Computed values

RuRh3Al4 (Pmmm) | GGA-PBEsol (remark: without LO-TO splitting) | top optical phonon: 360 cm⁻¹
Mg3CdSTe3 (No. 160) | r2SCAN+D3(BJ)-ATM (remark: without LO-TO splitting) | top optical phonon: 305 cm⁻¹
PbHgSe2 (No. 156) | SevenNet-l3i5 (machine-learned potential) (remark: without LO-TO splitting) | top optical phonon: 151 cm⁻¹
InAl3Sb3As (No. 160) | GGA-PBEsol (remark: without LO-TO splitting) | top optical phonon: 347 cm⁻¹
InGeTe2 (No. 166) | vdW-DF (remark: without LO-TO splitting) | top optical phonon: 125 cm⁻¹
Na2Cd2SSe2 (No. 12) | PET-OMAD-S (machine-learned potential) (remark: without LO-TO splitting) | top optical phonon: 321 cm⁻¹
O1-NiO2 (No. 164) | rVV10 (remark: doubtful: it relaxed to a cell whose proportions differ from the given one's by over 8%; without LO-TO splitting) | top optical phonon: 617 cm⁻¹
Mg2WO5 (Cmcm) | SevenNet-0 (machine-learned potential) (remark: without LO-TO splitting) | top optical phonon: 848 cm⁻¹
CaMo2O4 (No. 141), under uniaxial strain of +3.6% in the [100] direction | HSE06 hybrid DFT (remark: without LO-TO splitting) | top optical phonon: 592 cm⁻¹
RuLiZn2 (No. 123) | MACE-MPA-0 (machine-learned potential) (remark: without LO-TO splitting) | top optical phonon: 357 cm⁻¹
Ta2Ti2GeSi (No. 99) | SevenNet-0 (machine-learned potential) (remark: without LO-TO splitting) | top optical phonon: 355 cm⁻¹
LiScAuAl (No. 216) | GGA-PBEsol (remark: without LO-TO splitting) | top optical phonon: 380 cm⁻¹
Ge3Si (No. 51), ε_biax = -3% in the (010) plane | PET-MAD-S 1.6 (machine-learned potential) (remark: without LO-TO splitting) | top optical phonon: 422 cm⁻¹
Heusler TiCo2Ge | r2SCAN meta-GGA (remark: without LO-TO splitting) | top optical phonon: 267 cm⁻¹
La3CoSn (Pm-3m), -0.8% biaxial strain in the (111) plane | GGA-PBEsol (remark: without LO-TO splitting) | top optical phonon: 139 cm⁻¹
MoNbNi (No. 46) | SevenNet-0 (machine-learned potential) (remark: without LO-TO splitting) | top optical phonon: 260 cm⁻¹